First-principles data

r²SCAN gives Fe₂Am₂O₃Se₂ (I4/mmm) an atomic volume of 16.5 Å³/atom.
r²SCAN gives the calcium aluminum arsenide CaAlAs (Pnma) an interband part of Im ε(ω) at a photon energy of 0.5 eV of 19, an interband part of Im ε(ω) at a photon energy of 0.75 eV of 7.4, an interband part of Im ε(ω) at a photon energy of 1 eV of 3.9, an interband part of Im ε(ω) at a photon energy of 1.25 eV of 3.8, an interband part of Im ε(ω) at a photon energy of 1.5 eV of 4.3 and an interband part of Im ε(ω) at a photon energy of 2 eV of 10.
r²SCAN+rVV10 predicts that the barium thulium silver selenide BaTmAgSe₃ (Cmcm) has an electron DOS mass m_de of 0.70 m_0, a conduction-band effective DOS at room temperature of 1.5e+19 cm^-3, an energy offset of the second conduction band from the first of 0.35 eV, a valence-band hole effective mass of 0.62 m_0, a hole DOS effective mass of 0.68 m_0 and a valence-band effective DOS at room temperature of 1.4e+19 cm^-3.
r²SCAN gives the lanthanum rhodium tin phosphide LaRh₅SnP₂ (P4/mmm) a worst-axis ρ_0λ of 23.0 ×10⁻¹⁶ Ω m².